DFT results

crystal  symmetry  system  theory  remark  surface energy γ [J/m^2]
Na4CdO3  Imm2  (051) surface  r2SCAN+rVV10  may be polar  0.74